At the r2SCAN level, an Ir-for-Ga substitution (Ir$_\text{Ga}$) in wurtzite gallium nitride (#186) (in the q = +2 charge state) (remark: such values missed their lab check) shows an initial-state N 1s binding-energy shift from the perfect crystal (mean over 3 atoms 1.9 Å from the defect's centre) of 2.17 eV, an initial-state N 1s binding-energy shift from the perfect crystal (one atom 2.0 Å from the defect's centre) of 2.06 eV and an initial-state N 1s binding-energy shift from the perfect crystal (one atom 3.1 Å from the defect's centre) of 0.91 eV.

According to r2SCAN, the O–Si complex (O$_\text{N}$–Si$_\text{B}$) in h-boron nitride (#194) (at the experimental lattice parameters, charge state -2) (remark: such values missed their lab check) has an initial-state N 1s binding-energy shift from the perfect crystal (one atom 1.8 Å from the defect's centre) of -1.73 eV, an initial-state N 1s binding-energy shift from the perfect crystal (one atom 2.2 Å from the defect's centre) of -1.83 eV, an initial-state N 1s binding-energy shift from the perfect crystal (one atom 2.5 Å from the defect's centre) of -1.49 eV, an initial-state N 1s binding-energy shift from the perfect crystal (one atom 3.0 Å from the defect's centre) of -1.36 eV, an initial-state N 1s binding-energy shift from the perfect crystal (one atom 3.2 Å from the defect's centre) of -2.04 eV and an initial-state N 1s binding-energy shift from the perfect crystal (one atom 3.6 Å from the defect's centre) of -2.09 eV.